Compound & Space group & System & Theory & Remark & Result & experimental value \\
\hline
HfMoN2 & P-3m1 & uniaxially strained by +2.25% along [1-100], zero transverse strain & optB88-vdW & - & theoretical E_g 0.00 eV & - \\
Ti2Nb2Si3Ge & Pmm2 & - & GGA-PBEsol & - & E_form -0.48 eV/atom & - \\
IrCoAl2 & P21 & - & MACE-MPA-0 (machine-learned potential) & - & mean atomic volume 13.4 Å^3/atom & - \\
ScInO3 & R3c & - & LDA & - & theoretical smallest valence-to-conduction band gap at the same k-point 2.850 eV & - \\
Sn5S3Se2 & Imm2 & - & MACE-MPA-0 (machine-learned potential) & without LO-TO splitting & highest optical phonon frequency at Γ 226 cm^-1 & - \\
SnSi4C5 & R3m & - & revPBE+D3(BJ) & - & m_e* 0.38 m_e & - \\
Sb2Ti2V2O11 & C2/m & - & r²SCAN & - & highest spin moment of any atom 1.050 Bohr magnetons & - \\
W2Mo2Se3Te5 & P3m1 & (0001) plane strained biaxially by -0.8% & rev-vdW-DF2 & - & cell length a 3.420 Å; lattice parameter c 27.46 Å; crystallographic density D_x 8.563 g cm⁻³; nearest-neighbor distance averaged over all atoms 2.654 Å; shortest W–neighbor distance in the first coordination shell 2.719 Å; maximum first-shell W–neighbour separation r_max 2.720 Å & - \\
Cd2STe & P-4m2 & +1.5% (110) biaxial strain, out-of-plane dimension fixed & GGA-PBE & - & lowest q = 0 optical phonon frequency ν_opt (minus sign if imaginary) 44.84 cm^-1 & - \\
TaTiV2O8 & Cm & - & MACE-MPA-0 (machine-learned potential) & without LO-TO splitting & highest optical phonon frequency at Γ 831 cm^-1 & - \\
Sr2H2ClBr & P4mm & +2.25% [110]/[001] shear strain & SevenNet-l3i5 (machine-learned potential) & - & lowest q = 0 optical phonon frequency ν_opt (minus sign if imaginary) 79.10 cm^-1 & - \\
tetragonal zirconium oxide & - & - & GGA-PBEsol & - & C33 311.5 GPa; C44 34.14 GPa; ν (Hill average) 0.322; longitudinal acoustic velocity (polycrystalline average) 6.904 km s⁻¹; polycrystalline transverse sound velocity 3.535 km s⁻¹; elastic Debye temperature θ_D 528.6 K & Poisson's ratio 0.31 (298 K, partially stabilised with 3 mol% Y2O3); ZrO2 (phase not stated): longitudinal speed of sound 7020 m/s, or 7.02 km/s (ceramic, sample density 5.70 g/cm3), transverse speed of sound 3660 m/s (ceramic, sample density 5.70 g/cm3) \\
Ta2WRu & P4/mmm & -3% strain applied along the [110] axis & GGA-PBEsol & without LO-TO splitting & highest optical phonon frequency at Γ 206 cm^-1 & - \\
ScGa3N4 & P-6m2 & pressure: 6 GPa & LDA (VWN) & - & theoretical E_g 1.10 eV & - \\
YPb2NbO6 & Amm2 & - & MACE-MPA-0 (machine-learned potential) & - & mean atomic volume 16.5 Å^3/atom & - \\
K2TiCl6 (potassium hexachlorotitanate) & P2_1/c & - & r²SCAN & doubtful & hole effective mass (harmonic mean over directions) 2.038 m_e & - \\